First-principles data

According to HSE, Rh_Co in LaCoC2 (Amm2, no. 38) (substitution level 1/8) has a density of states within about 0.4 eV of the Fermi energy of 0.115 states/eV per atom.